First-principles data

[VO2(H2PO4)(OH)]− in water, tetrahedral, singlet, ligand bound by 1 phosphoryl O, protonated at phosphoryl O ×2; ligand, in any protonation state: phosphate by ωB97M-V/SMD//B3LYP-D4 with no outer waters => ε_HOMO -10.624 eV, lowest unoccupied molecular orbital (LUMO) energy (state may be diffuse) 0.400 eV, ΔG_solv (implicit solvent) -261.4 kJ/mol, total dipole moment (COM origin) 3.47 D
Si2N2O [Cmc21], O on N's site next to a vacancy of Si, charge 0, spin 1/2, about C1 symmetry, nucleus: Si with 2 O at 1.66 to 1.78 Å and 3 N at 1.81 to 1.94 Å, part of the defect, 1.93 Å from the atom with the most spin by HSE06 hybrid DFT => net spin within the atom's Voronoi cell -0.001 electrons, s-orbital spin population in the atom's PAW sphere -0.001 electrons, atomic p spin population ρ_p (PAW sphere) -0.003 electrons
clean Mo(110) surface, reaction Ru(tmm)(CO)3 → C7H5O3Ru* + H* (by C-H scission; Ru(tmm)(CO)3 = tricarbonyl(trimethylenemethane)ruthenium) at a full inhibitor layer of trimethoxy(propyl)silane (bound by Si(nPr)(OMe)3 → SiC5H13O2* + CH2O* + ½ H2; 2.0 per nm²), A = 1.54 nm², P = 10 Pa by transition-state theory on r2SCAN+rVV10 (remark: not checked against measurements; an unconfirmed saddle; with estimated vibrations) => Arrhenius E_a of the reaction from the adsorbed state at 250 °C 0.52 eV, lg(A/s⁻¹) for the forward reaction of the adsorbed reactant, T = 250 °C 10.6, log10 of the forward rate constant from the adsorbed state (s⁻¹) at 250 °C 5.7, decadic logarithm of the reverse reaction rate constant, k in s⁻¹, at 250 °C 6.3, log10 of the fraction of impinging molecules that react at 250 °C -6.4
wurtzite-type Al0.75Y0.25N(0001) capacitor with N-terminated NbN(111) electrodes at zero bias, single-domain film of 8 cation layers, zigzag-chain ordering of the minority cation, abrupt interfaces, rocksalt NbN coherently strained to the film by r2SCAN+rVV10 (remark: not checked against measurements; the electrode is strained by up to 7.4%; an electrode reconstructed) => out-of-plane polarization change ΔP_z from the layered hexagonal phase to the film-center structure at zero field 113.4 μC cm⁻², D (mid-film) 112.6 μC cm⁻², out-of-plane strain at the film center relative to bulk with the same in-plane lattice parameters -0.1 %
bare Cu(111) surface, ordered monolayer of the carboxylic acid C9H18O2 (R-COOH → RCOO* + ½ H2, R = octyl) by r2SCAN+rVV10 on rev-vdW-DF2 geometries (remark: not checked against measurements; a small difference, which magnifies errors) => differential reaction energy per molecule from 3.64 to 4.55 molecules/nm² (negative = favorable) -1.5 eV, differential reaction energy per molecule from 4.55 to 5.21 molecules/nm² (negative = favorable) -1.4 eV
GaN (wurtzite), Sc content 41.7% of all cation sites, Sc in alternate (0001) layers only, unstrained Ga28Sc20N48 supercell by r2SCAN+rVV10 (remark: not checked against measurements) => longitudinal acoustic velocity along c (open circuit) 7.19 km s⁻¹
pair of neutral Nb and La atoms in vacuum, lowest state found, referenced to the free atoms by scalar-relativistic MP2 (remark: not checked against measurements; far from CCSD(T), as second order isn't enough) => interaction energy at a separation of 1.6 Å 14.69 eV, interaction energy at a separation of 1.8 Å 1.999 eV
CH3CCH adsorbed on N-terminated ε-TaN(10-11) by RPBE//rev-vdW-DF2 (remark: the same calculation in rev-vdW-DF2 missed its lab check) => energy of adsorption (negative = exothermic) -2.45 eV, formation energy with CH4(g) and H2(g) as reference states 2.52 eV
gas-phase reaction Hf(CH3O)(MeCp)2(CH3) + SiH3NHSiH3 → Hf(N(SiH3)2)(CH3O)(MeCp)2 + CH4, second reactant: a molecular model of an imide bridge; surface modeled: silicon nitride by r2SCAN-D4//ωB97X-D3(BJ) (remark: not checked against measurements) => enthalpic barrier at 298 K from infinitely separated reactants along the singlet reaction path 78.1 kJ/mol
amorphous In-Ga-Zn oxide (In:Ga:Zn = 4:2:3), Zn atom (bonded to 4 O at 1.92 to 2.06 Å), defect-free, quenched sample 3 by HSE06 on r2SCAN geometries (remark: such values missed their lab check; a learned potential made the glass) => ⁶⁷Zn quadrupolar coupling constant C_Q 19.6 MHz
CH3NCH* on Ru(0001) by r2SCAN+rVV10//rev-vdW-DF2 (remark: the same calculation in rev-vdW-DF2 missed its lab check) => E_form (ref. CH4(g), NH3(g), H2(g)) 1.43 eV
gaseous SiI3OCH(CH3)2, 10 Pa in 100 Pa N2 by unimolecular rate theory on r2SCAN-D4//PBE0-D3(BJ) (remark: the same calculation in ωB97M-V missed its lab check on main-group rates) => log10(total rate constant/s⁻¹) for single-step unimolecular thermal decomposition at 100 °C -13.6, log10(total rate constant/s⁻¹) for single-step unimolecular thermal decomposition at 200 °C -7.8, log10(total rate constant/s⁻¹) for single-step unimolecular thermal decomposition at 300 °C -3.9, log10(total rate constant/s⁻¹) for single-step unimolecular thermal decomposition at 400 °C -1.2, temperature needed for one-step unimolecular decomposition at a total rate of 0.01 s⁻¹ 365 °C
InMe3 adsorbed on bare Si(100), with buckled dimers (p(2×2)), coverage 0.85 per nm², reacted: split into InCH3 (on Si) and 2 × CH3 (on Si), 2 In-C bonds opened by HSE06-D3//r2SCAN+rVV10 (remark: the same calculation in r2SCAN+rVV10 missed its lab check; other products may be lower) => E_ads for reactive adsorption from the gas phase (negative if exothermic) -5.09 eV
gas-phase reaction AsH2I → AsH2 + I by a collision-limit estimate on ωB97M-V//PBE0-D3(BJ) (remark: not checked against measurements) => upper limit of log10 k∞ (k∞ in s⁻¹) at 200 °C -4.8, upper limit of log10 k∞ (k∞ in s⁻¹) at 300 °C -1.3, upper limit of log10 k∞ (k∞ in s⁻¹) at 400 °C 1.3
amorphous phase of In-Ga-Zn-O with 10:1:1 cation stoichiometry, In atom (bonded to 5 O; 3.95 Å from the defect) at an O vacancy holding one H (charge +1; as H on metal; the missing O was bonded to 2 In, 1 Ga and 1 Zn; nearest metals In at 2.1 Å, Zn at 2.2 Å, In at 2.2 Å, Ga at 2.4 Å and In at 3.6 Å) by r2SCAN meta-GGA (remark: not checked against measurements; a learned potential made the glass; without the cell's charged background, about 0.2 eV higher per unit of positive charge; with the core hole its sign may differ) => In 1s binding energy shift in the initial-state approximation, relative to the In mean in the pristine film 0.51 eV, In 1s BE shift (initial state only, same atom, defective minus pristine) 0.26 eV
gas-phase ion-pair formation e⁻ + GaH2Et → GaHEt⁺ + H⁻ + e⁻ by B2GP-PLYP-D3(BJ)//ωB97X-D3(BJ) (remark: not checked against measurements) => thermochemical reaction threshold ΔE(0 K) 9.10 eV
monoclinic HfO2 [P21/c], interstitial F next to interstitial H, net spin 1 μB at charge +1 and 0 μB at charge 0 by r2SCAN meta-GGA (remark: such energies were too low in their lab check) => vertical optical emission energy, conduction band to defect, charge +1 before capture 2.75 eV
alpha-cristobalite SiO2 (101) surface carrying 4.9 × 10¹⁴ single silanols/cm², band of the umbrella of SiH3 bonded to O (one mode per cell) at the reacting site after the step O-H* + SiH3(NiPr2) → O-SiH3* + HNiPr2, lateral cell size 1.6 nm² by GGA-PBEsol (remark: such values missed their lab check in r2SCAN+rVV10; the product may have lower forms) => harmonic wavenumber 950 cm-1
InGaZnO4 in a low-density amorphous state at 5.24 g/cm³, O atom (bonded to 2 In, 1 Ga and 1 Zn; 3.01 Å from the defect) at an O vacancy (charge 0; the missing O was bonded to 2 Ga and 1 Zn; nearest metals Zn at 1.4 Å, Ga at 1.7 Å, Ga at 2.8 Å, Ga at 3.6 Å and In at 3.7 Å) by r2SCAN meta-GGA (remark: not checked against measurements; a learned potential made the glass; with the core hole its sign may differ) => O 1s binding energy shift in the initial-state approximation, relative to the O mean in the pristine film 0.02 eV, O 1s BE shift (initial state only, same atom, defective minus pristine) 0.24 eV
bare (100) face of MgO, O atom (bonded to 2 H, and to Mg of the surface; donating an H bond to O) of intact adsorbed H2O, θ = 0.71 nm⁻² by r2SCAN ΔSCF on r2SCAN+rVV10 geometries => O 1s XPS peak position on a binding-energy scale zeroed at the adsorbate-free surface's vacuum level and calibrated with one measured line 537.91 eV, O 1s CLS relative to the substrate component 4.04 eV, ΔBE_initial(O 1s) vs. substrate peak 2.55 eV, O 1s core-level shift from the substrate line (final-state part only) 1.49 eV
bis(1-dimethylamino-2-methyl-2-propoxo)nickel adsorbed on hydroxylated α-Al2O3(0001), with 15.3 bridging OH per nm², molecularly adsorbed at 0.73 per nm² by r2SCAN+rVV10 => adsorbate charge state from Bader charge analysis (net charge, electron gain negative) 0.01 e, adsorption-induced change in vacuum level, ΔE_vac -0.16 eV
reaction Si2* → 2 Si* on Al-terminated Al3Ta(110) by RPBE//rev-vdW-DF2 (remark: not checked against measurements) => reaction energy at infinite separation of the adsorbed species 0.65 eV
Si4O5N2/Si(001) interface, Si dangling bond (backed by three Si, a model of the Pb1 centre) near the interface, 1.1 Å deep in Si, measured from interface 2 by TASK (remark: one site in one model; the same calculation in HSE06 failed its lab check) => defect effective U parameter centered on charge state 0 1.16 eV
SiHMe3 adsorbed on bare Ir(111), molecularly adsorbed at 0.98 per nm² by vdW-DF2 (remark: the same calculation in r2SCAN+rVV10 missed its lab check; at best metastable, as a reacted form is lower in r2SCAN+rVV10) => adsorption energy, defined as E(adsorbate/surface) − E(surface) − E(free adsorbate) -0.39 eV
dimerized Ge(100)-(2×1) surface saturated with one H atom per dimer atom, reaction GeCl4 → GeCl3* + Cl*, A = 1.28 nm², P = 10 Pa by transition-state theory on HSE06-D3(BJ)//r2SCAN+rVV10 (remark: r2SCAN+rVV10 missed its lab check on sticking probabilities; from a constrained structure, not a true saddle; the product can fall back, so it assumes a further step that takes 1 s; with estimated vibrations) => log10 of the net rate per site in s⁻¹ at 150 °C, ignoring competing reactions -7.2, log10 of the net rate per site in s⁻¹ at 250 °C, ignoring competing reactions -5.7, log10 of the net rate per site in s⁻¹ at 350 °C, ignoring competing reactions -5.2, log10 of the net rate per site in s⁻¹ at 450 °C, ignoring competing reactions -6.0
polar orthorhombic (Pca21) HfO2 with Pb on 9.38% of the cation sites and compensating vacancies on 4.69% of the O sites, fully relaxed at zero stress, one Hf29Pb3O61 special quasirandom structure, uniform switching path that exchanges the polar and spacer layers by GGA-PBEsol (remark: not checked against measurements) => ferroelectric switching barrier 58.1 meV per formula unit, end-point energy difference of the switching path (final minus initial) at fixed dopant arrangement 46.7 meV per formula unit, P_s = ΔP/2 along the c axis 42.7 μC cm⁻²
4H-CSi, oxygen dopant on a carbon site complexed with an oxygen dopant on a carbon site, 4H polytype, charge 0, C1 symmetry, atom: the defect's O with the shorter distance to its nearest Si, with 2 Si as neighbours by r2SCAN meta-GGA => Si–O–Si valence angle 127 °
a-MoO3 surface (4.1 OH nm⁻²) representing the native oxide of molybdenum, reaction SiMe2(NMe2)2 → SiMe2(NMe2)* + NMe2* (SiMe2(NMe2)2 = bis(dimethylamino)dimethylsilane), lateral cell area: 1.46 nm² by HSE06-D3(BJ)//r2SCAN+rVV10 (remark: not checked against measurements; one patch of a glass that a learned potential made) => reaction energy with the products still adsorbed, referenced to the separated reactants -1.56 eV
N4Si3 [P63/m], β-Si3N4 prototype, uniaxial strain ε_zz with z ⊥ (11-20), ε_xx = ε_yy = ε_xy = 0 by r2SCAN meta-GGA (remark: not checked against measurements) => ideal strength with lateral strains fixed at zero (first peak in true stress) 58.1 GPa, engineering strain at the peak of the tensile stress–strain curve 20 %, ideal strength normalized by the longitudinal modulus 0.132
zinc-blende GeSi [F-43m], Co on Si's site by DD-RSH-CAM (remark: may be too deep; less sure for a partly filled d or f shell; this method missed its lab check) => (0/-) level relative to the valence band maximum 0.33 eV, (0/-) level's depth below the conduction band minimum 0.68 eV
amorphous phase of In-Ga-Zn-O with 2:3:1 cation stoichiometry, Ga atom (bonded to 5 O at 1.85 to 1.97 Å), undefected host, quenched structure no. 2 by LAK on r2SCAN geometries (remark: such values missed their lab check; a learned potential made the glass; the sign means little, as η is near 1) => NQCC C_Q for Ga-71 8.7 MHz
rutile O2Ti [P42/mnm], interstitial fluorine atom by DD-RSH-CAM (remark: a lower state may be missing; the guest may have taken a host atom's site; this method missed its lab check) => highest stable charge state 1 e